DFT results

## bare monoclinic HfO2(-111), one impact of a neutral 50 eV Ar atom, incident at 30° from the normal, on a line that passes 1.97 Å from O 1.0 Å below the top and 0.48 Å from Hf 1.5 Å below the top, slab at 0 K, at the moment of the greatest force on the projectile
PBEsol on r²SCAN geometries results
remark: not checked against measurements; one trajectory, not a mean
potential energy (relative to the slab at rest and the projectile far away): 34.06 eV

## rearranged form of amorphous SiO2 with F, one impact of a neutral 25 eV Ar atom, incident along the normal, aimed at a point 0.1 Å from the highest Si atom, on a line that passes 0.89 Å from F 0.8 Å above the top and 0.10 Å from Si 0.4 Å below the top, slab at 0 K, at the moment of the greatest force on the projectile
RPBE on r²SCAN geometries results
remark: not checked against measurements; one trajectory, not a mean; a learned potential made the glass
potential energy (relative to the slab at rest and the projectile far away): 7.38 eV

## rearranged form of bare β-Si3N4(0001), one impact of a neutral 5 eV H atom, incident along the normal, on a line that passes 1.78 Å from N 0.8 Å below the top and 0.46 Å from Si 1.9 Å below the top, slab at 0 K, at the moment of the greatest force on the projectile
PBEsol on r²SCAN geometries results
remark: not checked against measurements; one trajectory, not a mean
potential energy (relative to the slab at rest and the projectile far away): 4.00 eV

## Cl:Si0.5Ge0.5(100)-2×1 with one terminal Cl on each of the two atoms of every dimer, one impact of a neutral 25 eV Kr atom, normal incidence, impact parameter 0.53 Å to Cl (2.0 Å above the top) and 1.22 Å to Ge (at the top), slab at 0 K, at the instant of peak force on the projectile
PBEsol on r²SCAN geometries results
remark: not checked against measurements; one trajectory, not a mean
potential energy (relative to the slab at rest and the projectile far away): 8.59 eV

## clean Si(100) surface with the p(2×2) buckled-dimer reconstruction, one impact of a neutral 50 eV Xe atom, 0 K slab, normal-incidence trajectory whose line lies 1.79 Å from one Si at the top and 0.84 Å from another Si 1.4 Å under the top, taken at the projectile's force maximum
PBEsol on r²SCAN geometries results
remark: not checked against measurements; one trajectory, not a mean
potential energy (relative to the slab at rest and the projectile far away): 9.80 eV

## pristine amorphous Al2O3 surface, one impact of a neutral 35 eV Ar atom, incident normally, aim point 0.1 Å from the uppermost atom, O, path passing top-level O at 0.10 Å and Al 0.5 Å below the top at 1.49 Å, slab at 0 K, at the instant the projectile feels the largest force
RPBE on r²SCAN geometries results
remark: not checked against measurements; one trajectory, not a mean; a learned potential made the glass
potential energy (relative to the slab at rest and the projectile far away): 12.80 eV

## monolayer WS2, one impact of a neutral 25 eV H atom, incident along the normal, aimed at a point 0.1 Å from the highest W atom, on a line that passes 1.77 Å from S at the top and 1.80 Å from S at the top, slab at 0 K, at the moment of the greatest force on the projectile
r²SCAN results
remark: not checked against measurements; one trajectory, not a mean
potential energy (relative to the slab at rest and the projectile far away): 24.43 eV